{"compound": "Rb2BiCo3F12", "space_group": "No. 12", "method": "r²SCAN+U", "average Bader volume of Rb [Å³]": 29.0, "average Bader volume of Bi [Å³]": 17.3, "average Bader volume of Co [Å³]": 8.4, "average Bader volume of F [Å³]": 15.2}
{"compound": "Zr3TaC4", "space_group": "No. 65", "method": "r2SCAN", "PDOS(EF) of zirconium 4d orbitals per eV per atom of Zr": 0.20, "PDOS(EF) of tantalum 5d orbitals per eV per atom of Ta": 0.27, "PDOS(EF) of carbon 2p orbitals per eV per atom of C": 0.15}
{"compound": "Sc3NiSi3", "space_group": "No. 12", "method": "r2SCAN", "second-order elastic constant C46 [GPa]": 8.1}
{"compound": "La2IrIn", "space_group": "No. 63", "method": "r2SCAN", "spectral extent of optical hyperbolicity [eV]": 0.00, "mean interband ε″ (800–2500 nm)": 34}
{"compound": "Sc4PtGa3", "space_group": "No. 25", "method": "r2SCAN", "DOS(EF) [per eV per atom]": 0.57}
{"compound": "AgIn8", "space_group": "No. 139", "method": "r2SCAN", "bulk modulus B [GPa]": 46}
{"compound": "Cd2SbAt", "space_group": "No. 122", "method": "r²SCAN+rVV10", "electron effective mass in the ab plane [mₑ]": 0.071, "c-axis electron effective mass [mₑ]": 0.081}
{"compound": "K2RuBr4Cl2", "space_group": "No. 12", "method": "r²SCAN+rVV10", "average ruthenium spin moment with its induced spin polarisation included [μ_B]": 2}
{"compound": "ZnNbF6", "space_group": "No. 12", "method": "r2SCAN", "energy above the convex hull [meV/atom]": 24, "cohesive energy Ec [eV atom⁻¹]": 4.64, "ρ [g/cm3]": 3.91}
{"compound": "C14H15BrN2O2", "space_group": "No. 5", "method": "r²SCAN+rVV10", "zz component of the Br electric-field-gradient tensor in its principal axis system [×10²¹ V/m²]": 79.2, "EFG asymmetry (Br)": 0.07, "Br quadrupolar coupling magnitude [MHz]": 591, "highest-frequency Br NQR line [MHz]": 296}
{"compound": "K2TeF6", "space_group": "No. 136", "method": "HSE06", "calculated band-gap energy [eV]": 5.51}
{"compound": "LaIrPtP2", "space_group": "No. 129", "method": "r2SCAN", "remark": "metallic, and in good metals electrons carry most of the heat", "bulk/shear modulus ratio": 2.50, "longitudinal acoustic velocity [km/s]": 4.81, "vt [km/s]": 2.46, "Debye velocity [km/s]": 2.76, "Debye temperature TD [K]": 316, "minimum lattice thermal conductivity κ_min [W/mK]": 0.80}
{"compound": "C26H34Ag2N10O6", "space_group": "P-1", "method": "HSE06", "calculated band-gap energy [eV]": 4.01}
{"compound": "Mn2(CO3)3", "space_group": "No. 1", "method": "r²SCAN+U", "separation of the two highest valence bands in the VBM spin channel [eV]": 0.56}
{"compound": "Sc3HfZr4", "space_group": "No. 31", "method": "r2SCAN", "mean Bader charge on scandium atoms [e]": 1.09, "mean Bader charge on hafnium atoms [e]": -1.33, "mean Bader charge on zirconium atoms [e]": -0.49}
{"compound": "BaBi3Sb", "space_group": "No. 2", "method": "r²SCAN+rVV10", "density of states at the Fermi energy including spin-orbit interaction [per eV per atom]": 0.44}